Simulation summary

| crystal | case | theory | result |
|---|---|---|---|
| [In(C2H4NO2)(OH)(H2O)3]+ in aqueous media | octahedral, singlet, ligand bound by 1 amine N and 1 carboxyl O; ligand, in any protonation state: glycinate | B3LYP-D4/C-PCM with 12 explicit outer waters | average In–O(carboxyl) bond length 2.204 Å; mean indium–amine nitrogen bond length 2.256 Å; d_avg(In–OH) 2.107 Å; mean In–O(H2O) bond length 2.244 Å; hydrogen-bond number NHB (donor: solute, acceptor: outer waters) 7; number of H-bonds accepted by the solute from the outer waters 5 |
| [In(C2H3O2)(H2O)5]²⁺ in aqueous solution | capped trigonal prismatic, singlet, ligand bound by 2 carboxyl O; ligand, in any protonation state: acetate | B3LYP-D4/C-PCM with 12 explicit outer waters | average In–O(carboxyl) bond length 2.327 Å; mean In–O(H2O) bond length 2.234 Å; hydrogen-bond number NHB (donor: solute, acceptor: outer waters) 10; number of H-bonds accepted by the solute from the outer waters 2 |